{"formula": "Ti2Zn2Sn", "sg": "Cmmm", "case": "on the lattice of Sc2Zn2Sn", "xc": "GGA-PBEsol", "electrical resistivity at 300 K [μΩ cm]": 87.0}
{"formula": "intermetallic CuNi4Zn5", "sg": "P4/mmm, #123", "xc": "GGA-PBEsol", "electrical resistivity at 300 K [μΩ cm]": 4.6}
{"formula": "Ti2Pt", "sg": "I4/mmm", "xc": "GGA-PBEsol", "electrical resistivity at 300 K [μΩ cm]": 20.0}
{"formula": "intermetallic Sc2AuGa3", "sg": "P3m1, #156", "xc": "r²SCAN", "electrical resistivity at 300 K [μΩ cm]": 36.3}
{"formula": "bcc barium", "case": "+1.5% biaxial strain in the (001) plane", "expt.": "unstrained Ba (bcc, Im-3m): resistivity = 36 μΩ cm (273 K)", "xc": "GGA-PBEsol", "electrical resistivity at 300 K [μΩ cm]": 31.2}
{"formula": "ordered W0.5Mo0.5Rh3", "sg": "P-6m2, #187", "xc": "GGA-PBEsol", "electrical resistivity at 300 K [μΩ cm]": 18.7}
{"formula": "intermetallic CaPdCuGa", "sg": "R3m, #160", "xc": "r²SCAN", "electrical resistivity at 300 K [μΩ cm]": 13.1}
{"formula": "fcc palladium", "case": "+1.2% uniaxial strain along [110]", "expt.": "unstrained Pd (fcc, Fm-3m): resistivity = 10.5 μΩ cm (295 K)", "xc": "GGA-PBEsol", "electrical resistivity at 300 K [μΩ cm]": 8.1}
{"formula": "WMoRuNi", "sg": "Pmmm", "xc": "r²SCAN", "electrical resistivity at 300 K [μΩ cm]": 13.7}
{"formula": "intermetallic YIr2Al3", "sg": "P6/mmm, #191", "xc": "r²SCAN", "electrical resistivity at 300 K [μΩ cm]": 21.8}
{"formula": "hexagonal zirconium monophosphide", "sg": "P63/mmc, #194", "xc": "GGA-PBEsol", "electrical resistivity at 300 K [μΩ cm]": 24.3}
{"formula": "intermetallic Li2RhGa", "sg": "F-43m, #216", "xc": "r²SCAN", "electrical resistivity at 300 K [μΩ cm]": 8.3}
{"formula": "MnP-type nickel monosilicide", "expt.": "resistivity = 14 μΩ cm", "xc": "r²SCAN", "electrical resistivity at 300 K [μΩ cm]": 9.1}
{"formula": "intermetallic MgLaCuAu", "sg": "R3m, #160", "xc": "r²SCAN", "electrical resistivity at 300 K [μΩ cm]": 25.5}
{"formula": "Sc2GeS", "sg": "R-3m, #166", "xc": "r²SCAN", "electrical resistivity at 300 K [μΩ cm]": 26.0}
{"formula": "intermetallic Ru3NiAl4", "sg": "Pmmm, #47", "xc": "GGA-PBEsol", "electrical resistivity at 300 K [μΩ cm]": 10.7}